DFT results

With r²SCAN+rVV10, we obtain for Ba₂SrWO₆ (space group R3̄) a calculated band gap of 3.46 eV.
With r²SCAN+D4, we obtain for HfTe₄Cl₆ (space group P1̄) a formation energy of -1.18 eV per atom.
Calculations on Hf₃Zr₃ReSb₂ (space group P6̄2m) with r2SCAN yield a formation energy of -0.54 eV per atom.
Calculations on BaAgO2 (space group Ama2) with r2SCAN yield a formation energy of -1.57 eV per atom.
With r²SCAN+rVV10, we obtain for TlIn₃I₄ (space group Pm) an electron effective mass of 0.26 electron masses.
With r2SCAN, we obtain for MgBe₂Si₂ (space group I4/mmm) a density of 2.34 g/cm³, an energy above competing phases of 160 meV/atom, a cohesive energy of 3.63 eV/atom and a states at Fermi level of 0.16 per eV per atom.
With r²SCAN+rVV10, we obtain for Sr2YSbO6 (space group Fm-3m) a magnetic moment of 0.00 μB per atom.
Calculations on AgSiF₅ (space group I4̄) (gap: HSE06, wavelength: 589, thickness: 500) with r²SCAN with independent particles and HSE06's gap yield an electronic permittivity by independent particles of 2.12.